| Formula | Space group | Case | Theory | Wavenumber of the lowest-lying optical phonon at the Brillouin zone centre (negative if imaginary) [cm^-1] | Average high-frequency dielectric constant | Zero-frequency electronic refractive index (directional average) | measured |
|---|---|---|---|---|---|---|---|
| silver aluminum disulfide (AgAlS$_2$) | Pna2$_1$, No. 33 | at 6 GPa | r2SCAN+D4 | 28.55 | 5.463 | 2.337 | AgAlS2 (chalcopyrite, I-42d) at ambient pressure: refractive index 2.3 |